First-principles data

Crystal & Symmetry & Case & Method & Remark & Result \\
\hline
TaPtSi & P$\bar{6}$2m, no. 189 & - & vdW-DF-cx & - & DOS near E$_F$ (about ±0.2 eV) 0.574 states/eV per atom \\
C$_{10}$H$_8$N$_2$O$_2$Se & P$\bar{1}$, no. 2 & - & HSE06+D3(BJ) & doubtful & electron effective mass 3.20 m₀ \\
SrAsH & R3m, no. 160 & (0001)-plane biaxial strain: -1.5% & hybrid DFT (HSE06) & - & optical absorption threshold at 10 per micron 2.559 eV; reflectance at 589 nm 23.01 %; index of refraction at 589 nm 2.844; extinction coefficient κ (λ = 589 nm) 0.002; index of refraction at 193 nm 2.348; extinction coefficient κ (λ = 193 nm) 1.370 \\
Cd$_3$SbBr$_3$ & Pm, no. 6 & - & DFT (r2SCAN) & - & formation energy from the elements -0.8 eV/atom \\
LiTl$_2$CoF$_6$ & C2/c, no. 15 & - & DFT (r2SCAN) & - & maximum atom-resolved spin moment 3.210 Bohr magnetons \\
V2Pd3Au3 & Fmmm & - & MACE-MPA-0 (machine-learned potential) & - & cell volume per atom 16 Å³ per atom \\
Sn$_2$Cd$_3$SeTe$_4$ & I4mm, no. 107 & - & DFT (r2SCAN) & - & calculated density 6.716 g/cm^3; mean NN distance 2.933 angstrom; cell parameter a 4.352 angstrom; c 30.39 angstrom; average Sn-site bond length (6 nearest neighbors) 3.083 angstrom \\
KGeP & P6$_3$mc, no. 186 & - & DFT (r2SCAN) & - & hole effective mass m$_h$* harmonically averaged over directions 0.401 m₀ \\
RaAs$_2$O$_6$ & P$\bar{3}$1m, no. 162 & - & TASK & doubtful & hole effective mass m$_h$* harmonically averaged over directions 2.083 m₀ \\
C$_{14}$H$_{12}$O$_8$S$_4$ & P$\bar{1}$, no. 2 & -1% [001] uniaxial strain & DD-r2SCANH & - & theoretical minimum direct band gap 2.789 eV \\
BaLa$_2$Nb$_2$O$_9$ & I4/mmm, no. 139 & - & DD-RSH-CAM & - & theoretical band gap 3.7 eV \\
Mg$_2$NbSb$_3$ & Cmcm, no. 63 & - & SevenNet-l3i5 (machine-learned potential) & - & formation energy from the elements -0.1 eV/atom \\